DFT results

crystal	symmetry	case	functional	result
Sc2CaTe3	P-3m1	-	DFT-LDA	density of states within about 0.2 eV of the Fermi level 0.458 states/eV per atom
PtRuZrSc	F-43m	+2% biaxial strain in the (001) plane	MS2	density of states within about 0.2 eV of the Fermi level 0.629 states/eV per atom; mean Fermi velocity 4.778 10⁵ m/s; mean in-plane stress, positive in tension 1.646 GPa